DFT results

* NbMoTe4 [C2/m]: r²SCAN+rVV10 magnetic moment 0.00 μB per atom
* Tl2InTiBr6 [P-1]: r²SCAN+U+rVV10 magnetic moment 0.10 μB per atom